Calculated properties

[r²SCAN+rVV10] Al dopant on the Hf site at the 180° (010) domain wall in orthorhombic Pca2_1 HfO₂, tetragonal-preserving, in-register wall, +1% biaxial strain normal to the polar direction, q=-1, defect at (0, 0, 0) in non-polar parent coordinates, wall area per defect 53 Å², wall migration with each O confined to its cation tetrahedron (remark: not checked against measurements): intrinsic domain-wall motion barrier (no defect) for the same wall area = 0.315 eV